Calculations on the (001) surface of tetragonal BMo2 with PBE yield a surface energy per unit area of 2.89 J m⁻².